Calculated properties

CsRb3Tl2Br6 in C2/m, monoclinic
functional: r2SCAN+rVV10
heat of formation: -1.62 eV atom⁻¹

CsSnVBr6 in P312, trigonal
functional: r2SCAN+U+rVV10
heat of formation: -1.18 eV atom⁻¹

ordered CuBr1.5Cl0.5 in C2/m, monoclinic
functional: r2SCAN+rVV10
heat of formation: -0.51 eV atom⁻¹

Ba8RhAg6 in R-3, rhombohedral
functional: r2SCAN meta-GGA
heat of formation: -0.20 eV atom⁻¹

YRhGa6 in P4/mmm, tetragonal
functional: r2SCAN meta-GGA
heat of formation: -0.51 eV atom⁻¹

SrNi3Ir2 in Cmcm, orthorhombic
functional: r2SCAN meta-GGA
heat of formation: -0.10 eV atom⁻¹

BaCuTiSe3 in Cmcm, orthorhombic
functional: r2SCAN meta-GGA
heat of formation: -1.43 eV atom⁻¹

Tm2CBrCl in P3m1, trigonal
functional: r2SCAN+rVV10
heat of formation: -1.77 eV atom⁻¹

CaSc4S6 in Cmcm, orthorhombic
functional: r2SCAN meta-GGA
heat of formation: -2.22 eV atom⁻¹

Ra2LuPaO6 in Fm-3m, cubic
functional: r2SCAN meta-GGA
heat of formation: -3.59 eV atom⁻¹

KCo2F6 in C2/m
functional: r2SCAN+U
heat of formation: -2.43 eV atom⁻¹

LaCu2GaAl in P4/nmm
functional: r2SCAN meta-GGA
heat of formation: -0.42 eV atom⁻¹

CaPd2Ag in P4/mmm, tetragonal
functional: r2SCAN meta-GGA
heat of formation: -0.50 eV atom⁻¹

CrRh2Cu in Pmmm, orthorhombic
functional: r2SCAN meta-GGA
heat of formation: -0.06 eV atom⁻¹

RbCoSeCl6 in P1
functional: r2SCAN+U+rVV10
heat of formation: -0.97 eV atom⁻¹

MgScON in P4/mmm, tetragonal
functional: r2SCAN meta-GGA
heat of formation: -2.50 eV atom⁻¹

Ca6Pb2NCl in Fm-3m
functional: r2SCAN+rVV10
heat of formation: -1.18 eV atom⁻¹

AgPH2Se2 in C2/m, monoclinic
functional: r2SCAN+rVV10
heat of formation: -0.10 eV atom⁻¹

Ag4ZnF6 in P4/mnc, tetragonal
functional: r2SCAN meta-GGA
heat of formation: -1.50 eV atom⁻¹

In7Sn5Bi in Cm, monoclinic
functional: r2SCAN meta-GGA
heat of formation: 0.07 eV atom⁻¹

Mn3FeSn2(PO4)6 in P1, triclinic
functional: r2SCAN+U
heat of formation: -2.23 eV atom⁻¹

Ag3FeF8 in P1, triclinic
functional: r2SCAN+U
heat of formation: -1.68 eV atom⁻¹

LiPdPSe4 in I4/mcm
functional: r2SCAN meta-GGA
heat of formation: -0.49 eV atom⁻¹

C18H24CuN6O6 in P-1, triclinic
functional: r2SCAN+rVV10
heat of formation: -0.33 eV atom⁻¹